1. I atom elimination from InI2 upon gas-phase electron capture to leave the InI⁻ anion: B2GP-PLYP-D3(BJ)//ωB97X-D3(BJ) (remark: not checked against measurements) minimum energy thermochemically required for the reaction at 0 K 0.37 eV
2. the gas-phase dissociative ionization e⁻ + SbCl → Sb + Cl⁺ + 2 e⁻: B2GP-PLYP-D3(BJ)//ωB97X-D3(BJ) (remark: not checked against measurements) minimum energy thermochemically required for the reaction at 0 K 15.96 eV
3. gas-phase dissociative ionization e⁻ + MoCl(PMe3) → Mo(PMe3) + Cl⁺ + 2 e⁻: CCSD(T)//ωB97X-D3(BJ) (remark: not checked against measurements; a ground state's spin is unsure) minimum energy thermochemically required for the reaction at 0 K 17.91 eV
4. MoF5 + H⁻ channel of DEA to gaseous MoHF5: B2GP-PLYP-D3(BJ)//ωB97X-D3(BJ) (remark: not checked against measurements) minimum energy thermochemically required for the reaction at 0 K 0.58 eV
5. the gas-phase dissociative ionization e⁻ + WHF → WH + F⁺ + 2 e⁻: ωB97M-V//ωB97X-D3(BJ) (remark: not checked against measurements) minimum energy thermochemically required for the reaction at 0 K 23.14 eV
6. gas-phase dissociative electron attachment e⁻ + SnCl2(PMe3) → SnCl(PMe3) + Cl⁻: r2SCAN-D4//ωB97X-D3(BJ) (remark: not checked against measurements) minimum energy thermochemically required for the reaction at 0 K 0.43 eV
7. ionizing collision of an electron with a free GeCl2(PH3) molecule producing GeCl(PH3) + Cl⁺ + 2e: r2SCAN-D4//ωB97X-D3(BJ) (remark: not checked against measurements) minimum energy thermochemically required for the reaction at 0 K 16.90 eV
8. electron-induced cleavage of a free FeH2(CO)4 molecule into neutral FeH2(CO)3, the CO⁺ fragment ion and 2 outgoing electrons: PBE0-D3(BJ)//ωB97X-D3(BJ) (remark: not checked against measurements) minimum energy thermochemically required for the reaction at 0 K 15.98 eV
9. gas-phase electron-impact dissociative ionization e + InCl2(NH3) → InCl2⁺ + NH3 + 2e: PBE0-D3(BJ)//ωB97X-D3(BJ) (remark: not checked against measurements) minimum energy thermochemically required for the reaction at 0 K 9.02 eV
10. gas-phase dissociative ionization e⁻ + MoCl4(NCMe) → MoCl3(NCMe) + Cl⁺ + 2 e⁻, NCMe: acetonitrile: r2SCAN-D4//ωB97X-D3(BJ) (remark: not checked against measurements) minimum energy thermochemically required for the reaction at 0 K 16.63 eV
11. dissociative ionization channel e⁻ + SnH2I → SnH2⁺ + I + 2e⁻ (gas phase, cation as an ion–neutral complex): CCSD(T)//ωB97X-D3(BJ) (remark: not checked against measurements) minimum energy thermochemically required for the reaction at 0 K 9.38 eV
12. O atom elimination from IrOBr4 upon gas-phase electron capture to leave the IrBr4⁻ anion: ωB97M-V//ωB97X-D3(BJ) (remark: not checked against measurements; unsure, as CCSD(T) disagrees) minimum energy thermochemically required for the reaction at 0 K -1.70 eV